DFT results

a free-standing (10-10) film of 6 cation layers cut from wurtzite (P63mc) ZnO, in-plane lattice relaxed, with areas as cut, bare / r²SCAN+rVV10 (remark: not checked against measurements) / average metal–oxygen bond distance for surface O bonded to 3 cations: 1.89 angstrom / Bader partial charge averaged over surface oxygen atoms bridging 3 cations: -1.22 e / average metal–oxygen bond distance for surface O bonded to 4 cations: 1.96 angstrom / Bader partial charge averaged over surface oxygen atoms bridging 4 cations: -1.25 e
β-Si₃N₄(0001) (NH₂: 6.0 nm⁻², NH: 6.0 nm⁻²), band of the N-H stretch of hydrogen-bonded NH bonded to two Si (the higher in wavenumber of 2 such; one mode per cell) at the reacting site after the step N-H* + SiMe3Cl → N-SiMe2Cl* + CH4, 1.5 nm² surface cell / HSE06-D3(BJ) (remark: the product may have lower forms) / average bond length for the stretching mode: 1.022 angstrom
MoCl₅ on the (110) surface of molybdenum precovered with 10.7 NH species per nm², supercell area of 1.12 nm² / RPBE//rev-vdW-DF2 (remark: the same calculation in rev-vdW-DF2 missed its lab check on clean surfaces; the layer rearranges into a higher form than its reference, and a lower one may exist; an adsorbed state may be short-lived) / adsorbate binding energy (negative = attractive): -0.81 eV
amorphous Al2O3 with 7.2 OH per nm², MoO2Cl2 adsorbed on a full inhibitor layer of acetic acid (bound by AcOH + OH* → C2H3O2* + H2O; 5.4 per nm²), less one molecule per cell,, 1.11 nm² cell, gas at 10 Pa / transition-state theory on optB88-vdW//r²SCAN+rVV10 (remark: not checked against measurements; one patch of a glass that a learned potential made; the reference layer relaxed to a lower form; the slab has a lower form; with estimated vibrations) / log10 θ_mol,eq (fractional, non-reactive) at 400 °C: -5.2